DFT results

| formula | space group | theory | modulus of rigidity [GPa] | elastic modulus (E) [GPa] | lateral contraction ratio ν | density [g/cm³] | B [GPa] | universal anisotropy index A^U |
|---|---|---|---|---|---|---|---|---|
| Co2TaTi | P4/mmm | DFT-r2SCAN | 84.3 | 220 | 0.31 | 10.3 | 188 | 0.02 |
| MoV2W | Fm-3m | DFT-r2SCAN | 63.4 | 175 | 0.38 | 11 | 248 | 1.2 |
| Ca2O6PtSn | P21/c | DFT-r2SCAN | 77.3 | 202 | 0.31 | 6.79 | 174 | 0.32 |
| AlGa2La3 | P4/mmm | DFT-r2SCAN | 31.1 | 78.4 | 0.26 | 5.95 | 54.8 | 1.4 |
| As4GeSiZn2 | I-4 | DFT-r2SCAN | 46.2 | 114 | 0.24 | 5.01 | 73.3 | 0.49 |
| Pd3Pt2Au | P4/mmm | DFT-r2SCAN | 53.7 | 148 | 0.38 | 16.2 | 202 | 1.1 |
| Al7Pt16Zr6 | Fm-3m | DFT-r2SCAN | 78.2 | 207 | 0.33 | 13.6 | 200 | 0.07 |
| La3Pd3Sb4 | I-43d | r2SCAN+rVV10 | 22.2 | 60.8 | 0.37 | 8.14 | 78.7 | 0.01 |
| CuGe3Ni12 | P4/mmm | DFT-r2SCAN | 90.7 | 238 | 0.31 | 9.33 | 210 | 0.60 |
| Lu4O12Zr3 | P-1 | DFT-r2SCAN | 79.7 | 209 | 0.31 | 8.04 | 180 | 0.43 |
| BaLaNbO6Zn | P1 | DFT-r2SCAN | 60.0 | 158 | 0.32 | 6.65 | 144 | 0.62 |
| Ba2FeScO5 | Cmc21 | r2SCAN+U | 36.9 | 96.8 | 0.31 | 5.38 | 85.2 | 1.6 |
| Co4GaMn15 | P4/mmm | DFT-r2SCAN | 60.1 | 150 | 0.25 | 7.07 | 101 | 3.9 |
| Ba5Cl2O9Ta2 | P63/mmc | DFT-r2SCAN | 21.5 | 57.1 | 0.33 | 5.45 | 55.2 | 1.9 |
| TiMnGa | P63/mmc | DFT-r2SCAN | 68.9 | 170 | 0.23 | 6.35 | 105 | 0.46 |
| AsAuN2Ti4 | P-6m2 | DFT-r2SCAN | 85.8 | 223 | 0.30 | 7.79 | 188 | 0.04 |